Computed values

1. MgS2O6F2 (magnesium fluorosulfate) [P-3, No. 147]: r2SCAN and r2SCAN+rVV10 static ε_r 4
2. FeGa2S4 (iron thiogallate) [I-42m, No. 121]: r2SCAN and HSE06 static ε_r 8